Computed values

compound	symmetry	case	functional	bulk modulus B [GPa]	experiment
AlSb (aluminium antimonide)	-	-	DFT (PBEsol)	54	bulk modulus 58 GPa (zincblende)
CHf4N3	Pm-3m	-	PET-OMAD-S (machine-learned potential)	260	-
Heusler InLuPd2	-	-	DFT (PBEsol)	127	-
C4Si3Ti	P-4m2	(001) biaxial strain, ε = -2%	DFT (PBEsol)	225	-
half-Heusler LuPdSb	-	-	DFT (PBEsol)	104	-
C4NbTa3	Cmmm	-	SevenNet-l3i5 (machine-learned potential)	316	-
bcc elemental barium	-	-	PET-OMAD-S (machine-learned potential)	6	bulk modulus 10.3 GPa (bcc, 298 K, annealed)
Heusler ScCu2Ga	Fm-3m	-	DFT (PBEsol)	120	-